Computed values

| compound | symmetry | method | result |
|---|---|---|---|
| Ba$_{4}$GeAs$_{4}$ | P4$_{2}$/nmc, tetragonal | r2SCAN with spin–orbit coupling | valence spin splitting 0.00 meV; valence spin splitting coefficient α 0.00 eV Å; conduction spin splitting 0.00 meV; conduction spin splitting coefficient α 0.00 eV Å |
| CaAu2F12 | P-4m2 | r2SCAN with spin–orbit coupling | valence spin splitting 0.00 meV; conduction spin splitting 0.00 meV |
| SnAs$_{2}$O$_{7}$ | P2$_{1}$/c, monoclinic | r2SCAN with spin–orbit coupling | valence spin splitting 0.00 meV; valence spin splitting coefficient α 0.00 eV Å; conduction spin splitting 0.00 meV; conduction spin splitting coefficient α 0.00 eV Å |
| Sn$_{2}$HgI$_{4}$ | R-3m, rhombohedral | r2SCAN with spin–orbit coupling | valence spin splitting 0.00 meV; valence spin splitting coefficient α 0.00 eV Å; conduction spin splitting 0.00 meV; conduction spin splitting coefficient α 0.00 eV Å |
| VBaN$_{2}$ | Cmce, orthorhombic | r2SCAN with spin–orbit coupling | valence spin splitting 0.00 meV; valence spin splitting coefficient α 0.00 eV Å; conduction spin splitting 0.00 meV; conduction spin splitting coefficient α 0.00 eV Å |
| Bi$_{4}$PbS$_{7}$ | Cm, monoclinic | r2SCAN with spin–orbit coupling | valence spin splitting 14 meV; valence spin splitting coefficient α 0.32 eV Å; conduction spin splitting 160 meV; conduction spin splitting coefficient α 0.82 eV Å |
| LiBaAs | P-6m2 | r2SCAN with spin–orbit coupling | valence spin splitting 0.00 meV; conduction spin splitting 0.00 meV |
| C3H5N9O4 | P21/m | r2SCAN with spin–orbit coupling | valence spin splitting 0.00 meV; valence spin splitting coefficient α 0.00 eV Å; conduction spin splitting 0.00 meV; conduction spin splitting coefficient α 0.00 eV Å |
| C$_{8}$H$_{16}$CdCl$_{4}$N$_{6}$ | P-1, triclinic | r2SCAN with spin–orbit coupling | valence spin splitting 0.00 meV; valence spin splitting coefficient α 0.00 eV Å; conduction spin splitting 0.00 meV; conduction spin splitting coefficient α 0.00 eV Å |
| B$_{6}$Sb | R-3m, rhombohedral | r2SCAN with spin–orbit coupling | valence spin splitting 0.00 meV; valence spin splitting coefficient α 0.00 eV Å; conduction spin splitting 0.00 meV; conduction spin splitting coefficient α 0.00 eV Å |
| PtCdCl$_{6}$ | P-31c, trigonal | r2SCAN with spin–orbit coupling | valence spin splitting 0.00 meV; valence spin splitting coefficient α 0.00 eV Å; conduction spin splitting 0.00 meV; conduction spin splitting coefficient α 0.00 eV Å |
| CsHS$_{2}$O$_{6}$F$_{2}$ | C2/c, monoclinic | r2SCAN with spin–orbit coupling | valence spin splitting 0.00 meV; valence spin splitting coefficient α 0.00 eV Å; conduction spin splitting 0.00 meV; conduction spin splitting coefficient α 0.00 eV Å |
| Bi$_{4}$O$_{5}$I$_{2}$ | P2$_{1}$, monoclinic | r2SCAN with spin–orbit coupling | valence spin splitting 15 meV; conduction spin splitting 62 meV; conduction spin splitting coefficient α 0.57 eV Å |
| HfZnCa$_{2}$S$_{5}$ | Cmc2$_{1}$, orthorhombic | r2SCAN with spin–orbit coupling | valence spin splitting 0.00 meV; valence spin splitting coefficient α 0.06 eV Å; conduction spin splitting 0.00 meV |
| Ba$_{2}$Se$_{3}$ | I4$_{1}$md, tetragonal | r2SCAN with spin–orbit coupling | valence spin splitting 6 meV; conduction spin splitting 7 meV |
| Ta$_{2}$Ca$_{3}$O$_{8}$ | I4$_{1}$/a, tetragonal | r2SCAN with spin–orbit coupling | valence spin splitting 0.00 meV; valence spin splitting coefficient α 0.00 eV Å; conduction spin splitting 0.00 meV; conduction spin splitting coefficient α 0.00 eV Å |
| K2Na2ThO4 | C2/m | r2SCAN with spin–orbit coupling | valence spin splitting 0.00 meV; valence spin splitting coefficient α 0.00 eV Å; conduction spin splitting 0.00 meV; conduction spin splitting coefficient α 0.00 eV Å |
| ordered K$_{0.5}$Na$_{0.5}$AgI$_{2}$ | I222, orthorhombic | r2SCAN with spin–orbit coupling | valence spin splitting 0.00 meV; valence spin splitting coefficient α 0.08 eV Å; conduction spin splitting 0.00 meV; conduction spin splitting coefficient α 0.09 eV Å |
| C$_{8}$H$_{5}$NO$_{4}$ | Pna2$_{1}$, orthorhombic | r2SCAN with spin–orbit coupling | valence spin splitting 0.00 meV; conduction spin splitting 0.00 meV |
| HfMgLi$_{2}$O$_{4}$ | I-4m2, tetragonal | r2SCAN with spin–orbit coupling | valence spin splitting 1 meV; conduction spin splitting 0.00 meV |
| Sn$_{2}$Hg$_{3}$Rb$_{2}$S$_{8}$ | P2$_{1}$/c, monoclinic | r2SCAN with spin–orbit coupling | valence spin splitting 0.00 meV; valence spin splitting coefficient α 0.00 eV Å; conduction spin splitting 0.00 meV; conduction spin splitting coefficient α 0.00 eV Å |
| HfP$_{2}$Se$_{6}$ | R3, rhombohedral | r2SCAN with spin–orbit coupling | valence spin splitting 56 meV; conduction spin splitting 74 meV |
| Pd$_{3}$Sr$_{2}$O$_{8}$ | R-3m, rhombohedral | r2SCAN with spin–orbit coupling | valence spin splitting 0.00 meV; valence spin splitting coefficient α 0.00 eV Å; conduction spin splitting 0.00 meV; conduction spin splitting coefficient α 0.00 eV Å |
| Ca$_{6}$N$_{2}$Te$_{3}$ | I4/mmm, tetragonal | r2SCAN with spin–orbit coupling | valence spin splitting 0.00 meV; valence spin splitting coefficient α 0.00 eV Å; conduction spin splitting 0.00 meV; conduction spin splitting coefficient α 0.00 eV Å |
| bismuth(III) telluride (Bi$_{2}$Te$_{3}$) | R3m, rhombohedral | r2SCAN with spin–orbit coupling | valence spin splitting 41 meV; valence spin splitting coefficient α 0.67 eV Å; conduction spin splitting 13 meV |
| Al$_{2}$BaAs$_{2}$ | P2$_{1}$/c, monoclinic | r2SCAN with spin–orbit coupling | valence spin splitting 0.00 meV; valence spin splitting coefficient α 0.00 eV Å; conduction spin splitting 0.00 meV; conduction spin splitting coefficient α 0.00 eV Å |
| Sn$_{2}$KCsO$_{3}$ | R-3m, rhombohedral | r2SCAN with spin–orbit coupling | valence spin splitting 0.00 meV; valence spin splitting coefficient α 0.00 eV Å; conduction spin splitting 0.00 meV; conduction spin splitting coefficient α 0.00 eV Å |
| Rb2SbB3O8 | P21/c | r2SCAN with spin–orbit coupling | valence spin splitting 0.00 meV; valence spin splitting coefficient α 0.00 eV Å; conduction spin splitting 0.00 meV; conduction spin splitting coefficient α 0.00 eV Å |
| InCaCsBr$_{6}$ | P312, trigonal | r2SCAN with spin–orbit coupling | valence spin splitting 14 meV; valence spin splitting coefficient α 0.06 eV Å; conduction spin splitting 0.00 meV |
| Au$_{2}$Rb$_{5}$OCl | Immm, orthorhombic | r2SCAN with spin–orbit coupling | valence spin splitting 0.00 meV; valence spin splitting coefficient α 0.00 eV Å; conduction spin splitting 0.00 meV; conduction spin splitting coefficient α 0.00 eV Å |
| NbLaBa$_{2}$O$_{6}$ | C2/m, monoclinic | r2SCAN with spin–orbit coupling | valence spin splitting 0.00 meV; valence spin splitting coefficient α 0.00 eV Å; conduction spin splitting 0.00 meV; conduction spin splitting coefficient α 0.00 eV Å |
| HfAgCsS$_{3}$ | P2$_{1}$/m, monoclinic | r2SCAN with spin–orbit coupling | valence spin splitting 0.00 meV; valence spin splitting coefficient α 0.00 eV Å; conduction spin splitting 0.00 meV; conduction spin splitting coefficient α 0.00 eV Å |